- orthorhombic Pb₄Te₂SSe (No. 47): SevenNet-0 (machine-learned potential) ω_max(Γ) of the simulation cell 152.7 cm⁻¹
- InAlN2 (P3m1): DFT (PBE) ω_max(Γ) of the simulation cell 690.7 cm⁻¹
- monoclinic Al₂AsP (No. 11): DFT-LDA ω_max(Γ) of the simulation cell 427.5 cm⁻¹, enthalpy of mixing ΔH_mix from the R3̄m end members AlP and AlAs 12.02 meV atom⁻¹
- monoclinic BiSbTe₃ (No. 10): PBE+D3(BJ) ω_max(Γ) of the simulation cell 159.5 cm⁻¹, enthalpy of mixing ΔH_mix from the R3̄m end members Bi₂Te₃ and Sb₂Te₃ 1.710 meV atom⁻¹
- orthorhombic SnSiO₄ (No. 65): DFT (PBEsol) ω_max(Γ) of the simulation cell 826.0 cm⁻¹
- MgO: DFT (PBE) ω_max(Γ) of the simulation cell 534.1 cm⁻¹
- monoclinic Ga₂In₂P₂SbAs (No. 8): DFT (PBEsol) ω_max(Γ) of the simulation cell 337.5 cm⁻¹, enthalpy of mixing ΔH_mix from the Cm end members InGaPSb and InGaPAs 32.87 meV atom⁻¹
- cubic CuAg₃I₄ (No. 215): r2SCAN meta-GGA ω_max(Γ) of the simulation cell 126.1 cm⁻¹
- trigonal Te₂MoO₉ (No. 164): PET-OMAD-S (machine-learned potential) ω_max(Γ) of the simulation cell 913.8 cm⁻¹
- orthorhombic Ba₂TeS₅ (No. 35): r2SCAN meta-GGA ω_max(Γ) of the simulation cell 443.3 cm⁻¹
- Al3GaN4 (Pm-3m): DFT (PBEsol) ω_max(Γ) of the simulation cell 675.8 cm⁻¹, enthalpy of mixing ΔH_mix from the Fm3̄m end members AlN and GaN 27.97 meV atom⁻¹
- zinc-blende ZnS (F-43m): PET-MAD-S 1.6+D3(BJ) (machine-learned potential) ω_max(Γ) of the simulation cell 329.6 cm⁻¹
- orthorhombic Ti₃HfO₈ (No. 71): DFT (PBE) ω_max(Γ) of the simulation cell 777.2 cm⁻¹
- orthorhombic Ta₂Ti₂ZrN₅ (No. 71): PET-OMat-S (machine-learned potential) ω_max(Γ) of the simulation cell 572.9 cm⁻¹
- monoclinic PbHf₂Si₃N₈ (No. 6): SevenNet-l3i5 (machine-learned potential) ω_max(Γ) of the simulation cell 925.9 cm⁻¹
- trigonal Ga₃Al₂ScAs₆ (No. 157): GFN1-xTB (tight binding) ω_max(Γ) of the simulation cell 380.7 cm⁻¹
- orthorhombic AlGaIn₂P₄ (No. 38): PET-OMAD-S (machine-learned potential) ω_max(Γ) of the simulation cell 409.8 cm⁻¹, enthalpy of mixing ΔH_mix from the Amm2 end members Ga₃AlP₄ and In₃AlP₄ 6.339 meV atom⁻¹
- tetragonal TiHfO₄ (No. 88): DFT (PBEsol) ω_max(Γ) of the simulation cell 772.1 cm⁻¹
- tetragonal GeO₂ (No. 96): DFT (PBEsol) ω_max(Γ) of the simulation cell 909.2 cm⁻¹
- zinc-blende CdSe (No. 216): PET-OMAD-S (machine-learned potential) ω_max(Γ) of the simulation cell 181.4 cm⁻¹
- Na8Ti3SnO12 (C2): DFT (PBEsol) ω_max(Γ) of the simulation cell 627.4 cm⁻¹
- B₄C₂SeS, freestanding sheet: DFT-LDA ω_max(Γ) of the simulation cell 1023 cm⁻¹
- inverse perovskite InSc₃C: DFT (PBE) ω_max(Γ) of the simulation cell 517.4 cm⁻¹
- cubic Ba₂AgLiF₆ (No. 225): DFT (PBE) ω_max(Γ) of the simulation cell 451.6 cm⁻¹
- orthorhombic TiZrPbSnO₆ (No. 25): SevenNet-l3i5 (machine-learned potential) ω_max(Γ) of the simulation cell 772.4 cm⁻¹
- monoclinic Hg₃Cd₃SeS₂Te₃ (No. 8): DFT (PBEsol) ω_max(Γ) of the simulation cell 261.9 cm⁻¹, enthalpy of mixing ΔH_mix from the R3m end members CdHgSeTe and CdHgSTe -0.630 meV atom⁻¹
- trigonal SnGe₂S₃Se₃ (No. 157): r2SCAN+D3(BJ)-ATM ω_max(Γ) of the simulation cell 349.3 cm⁻¹, enthalpy of mixing ΔH_mix from the P3m1 end members GeSSe and SnSSe 13.23 meV atom⁻¹
- orthorhombic Ga₂AlSc₂YN₆ (No. 25): PET-OMAD-S (machine-learned potential) ω_max(Γ) of the simulation cell 685.8 cm⁻¹
- InAs: DFT (PBEsol) (remark: doubtful) ω_max(Γ) of the simulation cell 209.3 cm⁻¹
- orthorhombic Bi₂O₂Te (No. 69): MACE-MPA-0 (machine-learned potential) ω_max(Γ) of the simulation cell 438.1 cm⁻¹
- monoclinic Sn₂CdMgO₆ (No. 8): DFT (PBE) ω_max(Γ) of the simulation cell 636.5 cm⁻¹, enthalpy of mixing ΔH_mix from the C2/m end members CdSnO₃ and MgSnO₃ 12.62 meV atom⁻¹
- AlN, freestanding sheet: PET-MAD-S 1.6 (machine-learned potential) ω_max(Γ) of the simulation cell 945.5 cm⁻¹